Calculated properties

Compound & Theory & Remark & Reaction energy relative to isolated adsorbed species, without coadsorbate interactions [eV] \\
\hline
the reaction CH3CH* → CH3C* + H* on Hf/N-terminated HfN(100) & rev-vdW-DF2 & not checked against measurements & 0.54 \\